Simulation summary

Compound  Symmetry  Theory  Remark  Highest phonon wavenumber at q = 0 (without LO–TO splitting) [1/cm]
MgCuO2  No. 67  DFT (PBEsol)  without LO-TO splitting  532
SrMgAl<sub>2</sub>  No. 160  DFT (PBEsol)  without LO-TO splitting  358